A strontium-for-hafnium substitution adjacent to a missing oxygen atom in monoclinic HfO2 (O site in a shell of 3 Hf, mean radius 2.08 Å, charge states +2 and +1 with net moments of 0 μB and 1 μB respectively, the +1 state being metastable) was studied in DD-r²SCAN (remark: one charge is never the lowest (negative U); the host also self-traps holes; such values missed their lab check), where its emission width at 0 K (hole capture at charge +1) equals 0.53 eV.
Within HSE, a gallium-for-aluminum substitution adjacent to a missing aluminum atom in wurtzite AlN (total magnetic moment 3 μB for q = 0 and 2 μB for q = -1) (remark: such values missed their lab check) is found to have an emission width at 0 K (hole capture at charge -1) of 0.50 eV.
A sodium-for-gallium substitution in β-Ga2O3 (Ga sublattice position coordinated by 6 O atoms, mean separation 2.00 Å, total spin magnetization 2 μB (charge state +2), 1 μB (charge state +1)) was studied in HSE (remark: such values missed their lab check), where its emission width at 0 K (electron capture at charge +2) equals 0.50 eV.
Within DD-r²SCAN, a titanium-for-hafnium substitution in HfZrO4 (space group Pc) (total magnetic moment 0 μB for q = 0 and 1 μB for q = -1) (remark: the host also self-traps holes; such values missed their lab check) is found to have an emission width at 0 K (hole capture at charge -1) of 0.55 eV.
A nitrogen-for-oxygen substitution in hexagonal GeO2 (net magnetization 1 μB (q = +2), 2 μB (q = +1), metastable geometry for q = +1) was studied in HSE (remark: it has rearranged away from the named sites; the same atoms are lower as another defect; a lower electronic state was found; such values missed their lab check), where its emission width at 0 K (hole capture at charge +1) equals 0.46 eV.
Within HSE, a silicon-for-aluminum substitution in sapphire (Al2O3) (net magnetization 1 μB (q = 0), 0 μB (q = -1), metastable geometry for q = 0) (remark: it has rearranged away from the named sites; one charge is never the lowest (negative U); such values missed their lab check) is found to have an emission width at 0 K (hole capture at charge -1) of 0.86 eV.
Within DD-r²SCAN, a titanium-for-boron substitution in c-BAs (net magnetization 0 μB (q = +1), 1 μB (q = 0), metastable geometry for q = 0) (remark: it has rearranged away from the named sites; such values missed their lab check) is found to have an emission width at 0 K (electron capture at charge +1) of 0.07 eV and an emission width at 0 K (hole capture at charge 0) of 0.14 eV.
Within HISS, an aluminum-for-gallium substitution adjacent to a missing gallium atom in α-GaN (total magnetic moment 2 μB for q = -1 and 1 μB for q = -2) (remark: such values missed their lab check) is found to have an emission width at 0 K (electron capture at charge -1) of 0.45 eV and an emission width at 0 K (hole capture at charge -2) of 0.43 eV.
A vanadium-for-boron substitution in zinc-blende BN (total magnetic moment 1 μB for q = +1 and 2 μB for q = 0) was studied in HISS (remark: such values missed their lab check), where its emission width at 0 K (electron capture at charge +1) equals 0.64 eV and its emission width at 0 K (hole capture at charge 0) equals 0.61 eV.
A zinc-for-silicon substitution in 4H-SiC (space group P6_3mc) (hexagonal Si site, spin moment 1 μB in charge state -1 and 0 μB in charge state -2) was studied in HISS (remark: such values missed their lab check), where its emission width at 0 K (electron capture at charge -1) equals 0.43 eV and its emission width at 0 K (hole capture at charge -2) equals 0.37 eV.
Within HSE, Co on Y's site in cubic Y2O3 (space group Ia-3) (on the Y site with 6 O neighbours at a mean 2.28 Å, net spin 3 μB at charge -1 and 2 μB at charge -2, in a metastable form at charge -1) (remark: one vibration describes it poorly; the host also self-traps holes; such values missed their lab check) is found to have an emission width at 0 K (hole capture at charge -2) of 0.43 eV.
A bismuth-for-silicon substitution in sinoite (Si2N2O) (total magnetic moment 1 μB for q = 0 and 0 μB for q = -1) was studied in r²SCAN (remark: such values missed their lab check), where its emission width at 0 K (electron capture at charge 0) equals 0.46 eV and its emission width at 0 K (hole capture at charge -1) equals 0.48 eV.
Within HISS, a carbon-for-silicon substitution adjacent to a missing germanium atom in zinc-blende SiGe (ordered compound, not a random alloy, M_tot(q = -1) = 1 μB, M_tot(q = -2) = 0 μB) (remark: the same atoms are lower as another defect; such values missed their lab check) is found to have an emission width at 0 K (hole capture at charge -2) of 0.16 eV.
Within HISS, Si on As's site next to a vacancy of Ga in zinc-blende GaAs (space group F-43m) (net spin 1 μB at charge -1 and 0 μB at charge -2) (remark: one charge is never the lowest (negative U); such values missed their lab check) is found to have an emission width at 0 K (electron capture at charge -1) of 0.17 eV and an emission width at 0 K (hole capture at charge -2) of 0.08 eV.
Al on Ga's site next to interstitial F in InGaZnO4 (space group P2/m) (with its cations ordered, net spin 1 μB at charge 0 and 0 μB at charge -1) was studied in HISS (remark: such values missed their lab check), where its emission width at 0 K (electron capture at charge 0) equals 0.50 eV.
A platinum-for-gallium substitution in zinc-blende GaP (space group F-43m) (total magnetic moment 1 μB for q = -2 and 0 μB for q = -3) was studied in r²SCAN (remark: such values missed their lab check), where its emission width at 0 K (hole capture at charge -3) equals 0.14 eV.
Al on Si's site next to interstitial C in diamond cubic Si (space group Fd-3m) (net spin 1 μB at charge 0 and 0 μB at charge -1, in a metastable form at charge 0) was studied in r²SCAN (remark: such values missed their lab check), where its emission width at 0 K (electron capture at charge 0) equals 0.12 eV and its emission width at 0 K (hole capture at charge -1) equals 0.12 eV.
A platinum-for-zirconium substitution in monoclinic ZrO2 (space group P2_1/c) (net magnetization 1 μB (q = -3), 0 μB (q = -4), metastable geometry for q = -4) was studied in HISS (remark: one charge is never the lowest (negative U); it has rearranged away from the named sites; a lower electronic state was found; the host also self-traps holes; such values missed their lab check), where its emission width at 0 K (hole capture at charge -4) equals 0.49 eV.
Within DD-r²SCAN, a germanium-for-silicon substitution adjacent to a germanium-for-silicon substitution in β-Si3N4 (net magnetization 1 μB (q = -1), 0 μB (q = -2), metastable geometry for q = -1) (remark: it has rearranged away from the named sites; one charge is never the lowest (negative U); such values missed their lab check) is found to have an emission width at 0 K (electron capture at charge -1) of 0.60 eV and an emission width at 0 K (hole capture at charge -2) of 0.51 eV.
A bismuth-for-aluminum substitution in rhombohedral LaAlO3 (space group R-3c) (total magnetic moment 1 μB for q = +1 and 0 μB for q = 0) was studied in r²SCAN (remark: one charge is never the lowest (negative U); such values missed their lab check), where its emission width at 0 K (electron capture at charge +1) equals 0.43 eV and its emission width at 0 K (hole capture at charge 0) equals 0.46 eV.
Within HISS, a sulfur-for-oxygen substitution in tetragonal rutile SnO2 (total magnetic moment 1 μB for q = +5 and 0 μB for q = +4) (remark: one charge is never the lowest (negative U); the same atoms are lower as another defect; it has rearranged away from the named sites; an unsure charge correction; such values missed their lab check) is found to have an emission width at 0 K (electron capture at charge +5) of 0.45 eV.
Within HSE, a nitrogen-for-oxygen substitution adjacent to interstitial hydrogen in bixbyite In2O3 (net magnetization 1 μB (q = +1), 0 μB (q = 0), metastable geometry for q = 0) (remark: one charge is never the lowest (negative U); the host also self-traps holes; such values missed their lab check) is found to have an emission width at 0 K (hole capture at charge 0) of 0.42 eV.
An oxygen divacancy in α-quartz SiO2 (total magnetic moment 0 μB for q = +2 and 1 μB for q = +1) was studied in HISS (remark: one charge is never the lowest (negative U); an unsure charge correction; such values missed their lab check), where its emission width at 0 K (hole capture at charge +1) equals 0.68 eV.
Within HSE, the divacancy in cubic C (space group Fd-3m) (total magnetic moment 1 μB for q = -1 and 0 μB for q = -2) (remark: the spin is unsure; may be a broken-symmetry spin state; such values missed their lab check) is found to have an emission width at 0 K (electron capture at charge -1) of 0.18 eV and an emission width at 0 K (hole capture at charge -2) of 0.19 eV.